DFT results

We ran HSE12 on CuMn2NbO6 in R3 and found that its net magnetic moment is 0.20 μB per atom. We ran HSE on AuCu3Zn in No. 15 and found that its formation energy is -0.11 eV per atom.